Simulation summary

With r²SCAN+rVV10, we obtain for Er on Mg's site in MgZnSe2 (P-4m2) (an ordered alloy) a distance from the Er atom to its nearest neighbour, Se (charge +1) of 2.69 Å and a displacement of the Er atom from the lattice site (charge +1) of 0.02 Å.
With rev-vdW-DF2, we obtain for an ordered monolayer of the alcohol C18H38O (R-OH → RO* + ½ H2, R = octadecyl) on Rh(111) (clean surface) (molecules packed at 4.02 per nm², 1 to a cell) (remark: this kind of calculation missed its lab check) a monolayer thickness (from the uncoated surface's top atom to the molecules', not counting H) of 18.0 Å.
With PBEsol, we obtain for the band of the less bonded S-H stretch of hydrogen-bonded SH2 bonded to Zn (one mode per cell) at the reacting site before the step S-H* + HfCl4 → S-HfCl3* + HCl on H2S/zb-ZnS(110) (one molecule per top-layer Zn, 1/3 dissociated into SH and H) (simulation cell of 1.2 nm²) a mean length of the stretching bonds of 1.393 Å.
Calculations on a gain peak (mostly the antisymmetric deformation of CH3 bonded to N) in the infrared difference spectrum (after less before, reacting groups only, field normal to the surface, 20 cm-1 line width) of the step SiMe3(NMe2) → SiMe3* + NMe2* on bare Si(100), with buckled dimers (p(2×2)) (1.2 nm² cell) with r²SCAN+rVV10 (remark: not checked against measurements; the product may have lower forms) yield an infrared intensity gained (per cell, as that of one line of the same height) of 4.2 km/mol.
Calculations on an In atom (bonded to 5 O at 2.09 to 2.21 Å) in amorphous multicomponent oxide with In, Ga and Zn cations in a mole ratio of 10:1:1 (quenched sample no. 7, free of defects) with r²SCAN with semicore states (remark: such values missed their lab check, which had only other elements; a learned potential made the glass; the sign means little, as η is near 1) yield a quadrupole coupling C_Q of ¹¹⁵In of 92 MHz.
With r²SCAN on HSE06 geometries, we obtain for an Ir interstitial defect in alpha-quartz silica (charge +2, spin 1/2, about C1 symmetry, nucleus: O with 2 Si at 1.68 to 1.69 Å and 1 Ir at 2.07 Å, 2.07 Å from the atom with the most spin) (remark: in a test radical the isotropic part was over 25% off the all-electron value) an isotropic ¹⁷O hyperfine coupling a of -4.10 MHz and an axial ¹⁷O hyperfine coupling b (A∥ = a + 2b) of -1.52 MHz.
With r²SCAN-D4//ωB97X-D3(BJ), we obtain for CF3⁻ formation from gaseous Co(CF3)(CO)3 by electron-induced ion-pair dissociation, leaving Co(CO)3⁺ (remark: not checked against measurements; a ground state's spin is unsure) a thermochemical threshold energy at 0 K of 8.29 eV.
With ωB97X-D3(BJ), we obtain for the reactant complex of the gas-phase abstraction Ti(CH3)2Cp2 + NH2 → Ti(CH2)(CH3)Cp2 + NH3 (doublet state) a C-H distance (bond that the reaction breaks) of 1.10 Å, a C-H Mayer bond order (bond that the reaction breaks) of 0.91, a N-H distance (bond that the reaction forms) of 2.51 Å and a N-H Mayer bond order (bond that the reaction forms) of 0.00.
With LAK on r²SCAN geometries, we obtain for an O atom (bonded to 2 Ga; to 3 Ga without the defect; 2.88 Å from the defect) at an O vacancy holding one H (charge -1; as H on metal; the missing O was bonded to 3 Ga; nearest metals Ga at 1.5 Å, Ga at 1.8 Å, Ga at 2.2 Å, Ga at 3.3 Å and Ga at 3.4 Å) in Ga2O3 in the amorphous phase (remark: such values missed their lab check; a learned potential made the glass; metals trap two of the electrons) a quadrupole coupling C_Q of ¹⁷O of 5.38 MHz.
With G0W0@ωB97X-D3(BJ)//ωB97X-D3(BJ), we obtain for gaseous Co(SiH3) (name: (silyl)cobalt) (remark: not checked against measurements) a binding energy of occupied level 1 (counted from the highest, with levels of like energy grouped) of 7.5 eV, a binding energy of occupied level 2 (counted from the highest, with levels of like energy grouped) of 8.3 eV, a binding energy of occupied level 3 (counted from the highest, with levels of like energy grouped) of 8.5 eV, a binding energy of occupied level 4 (counted from the highest, with levels of like energy grouped) of 9.2 eV, a binding energy of occupied level 5 (counted from the highest, with levels of like energy grouped) of 9.8 eV and a binding energy of occupied level 6 (counted from the highest, with levels of like energy grouped) of 10.1 eV.
Calculations on the band of the antisymmetric Hf-Cl stretch of Cl bonded to Hf (mixed with the skeletal bend at Ga bonded to four N; one mode per cell) at the reacting site after the step N-H* + HfCl4 → N-HfCl3* + HCl on GaN(10-10), with one NH2 on each top Ga and one H on each top N (1.0 nm² cell) with PBEsol (remark: the product may have lower forms; less sure, as it couples to atoms that were held) yield a harmonic wavenumber of 306 cm-1.
With DD-r²SCAN, we obtain for a complex of a Sr dopant on a Hf site and an O vacancy defect in hafnia (Pca2_1) (charge-state-specific ground-state geometry) (remark: not checked against measurements) a relaxation volume (charge -2, Fermi level at the valence band top) of 11.1 Å³, a relaxation volume (charge -2, Fermi level at the conduction band bottom) of 7.5 Å³, a slope of the formation energy with tensile biaxial strain in the (001) plane (charge -2, Fermi level at the valence band top) of -204 meV/% and a slope of the formation energy with tensile strain under uniaxial stress along [100] (charge -2, Fermi level at the valence band top) of -24 meV/%.